First-principles data

Compound; Symmetry; System; Functional; Remark; Substitution energy E_sub [eV]
La4Ni3O8; I4/mmm; In substituting for Ni (site 2 of 2), 1 in 6; DFT (r2SCAN); doubtful; -0.3
SiGe; No. 58; Sb-on-Ge substitution (SbGe), 1 in every 16 substituted; DFT-LDA; doubtful: it includes the strain energy of another functional's geometry; 1.0
Cs2ZnSnTe4; No. 121; Ge-on-Sn substitution (GeSn), 1 in every 4 substituted; hybrid DFT (HSE06); doubtful: it includes the strain energy of another functional's geometry; 0.5
GaAl2N2P; P1; Ge substituting for Al (site 3 of 4), 1 in 8; r²SCAN+SOC; doubtful: it includes the strain energy of another functional's geometry; 3.5
cubic spinel ZnV2O4; -; Pt-on-vanadium substitution (Pt_V), 1 in every 8 substituted; DFT (PBEsol); not the ground state; 5.9
BaCaZnSb2; No. 36; Ge-on-Sb substitution (GeSb) (8-fold site), 1 in every 12 substituted; vdW-DF2; doubtful: it includes the strain energy of another functional's geometry; 1.0
Nb3Au2; I4/mmm; Ag substituting for Au, 1 in 10; DFT (PBEsol); -; 0.6
MgHg3Zn2S6; No. 8; Se-on-S substitution (SeS) (next to 2 Hg and 2 Zn), 1 in every 18 substituted; DFT (PBEsol); -; 0.2